Within r2SCAN meta-GGA, CaAl12Si4O27 [#147] (at a temperature of 300 K) is found to have a median mean free path (MFP) of heat-conducting phonons of 37 nm, a median heat-carrier speed of 5.5 km/s and a median relaxation time of heat-carrying phonons of 7.0 ps.
Within r2SCAN+rVV10, Cu2CdSnTe4 [#121] is found to have a √⟨u²⟩ per Cartesian component for Cu at 298 K of 0.140 Å, a √⟨u²⟩ per Cartesian component for Cd at 298 K of 0.138 Å, a √⟨u²⟩ per Cartesian component for Sn at 298 K of 0.112 Å and a √⟨u²⟩ per Cartesian component for Te at 298 K of 0.115 Å.
Within r2SCAN meta-GGA, SnV2O7 [#205] is found to have a static dielectric constant of 8.7.
Within HSE06 with spin–orbit coupling, negative charge carriers (e⁻) in tetragonal CsAuBr3 perovskite [#139] is found to have a peak τ-scaled power factor σS²/τ at 300 K of 20 ×10¹⁰ W/(m K² s), a peak τ-scaled power factor σS²/τ at 600 K of 36 ×10¹⁰ W/(m K² s) and a peak τ-scaled power factor σS²/τ at 900 K of 48 ×10¹⁰ W/(m K² s).
Negative charge carriers (e⁻) in CdZn2Se3 [#9] was studied in HSE06 with spin–orbit coupling, where its peak τ-scaled power factor σS²/τ at 300 K equals 1.4 ×10¹⁰ W/(m K² s), its peak τ-scaled power factor σS²/τ at 600 K equals 3.9 ×10¹⁰ W/(m K² s) and its peak τ-scaled power factor σS²/τ at 900 K equals 7.0 ×10¹⁰ W/(m K² s).
Within HSE06 hybrid DFT, holes in Sn2WO5 [P21/c] is found to have a thermopower at 900 K for a doping level of 1e+18 cm⁻³ of 776 μV K⁻¹, a thermopower at 900 K for a doping level of 1e+19 cm⁻³ of 578 μV K⁻¹, a thermopower at 900 K for a doping level of 1e+20 cm⁻³ of 379 μV K⁻¹ and a thermopower at 900 K for a doping level of 1e+21 cm⁻³ of 180 μV K⁻¹.
Within r2SCAN meta-GGA, Ta3B2 [P4/mbm] is found to have a Drude plasma frequency in the a direction of 4.3 eV and a c-axis plasma frequency of 5.5 eV.
Within r2SCAN meta-GGA, Ag3SbF12 [#2] is found to have a phonon band center of 258 cm⁻¹, a Debye characteristic temperature from the first moment of the phonon spectrum of 494 K, a largest phonon DOS gap of 38 cm⁻¹, an E_ZPE of 47.9 meV per atom and a cV(298 K) of 0.504 J/g·K.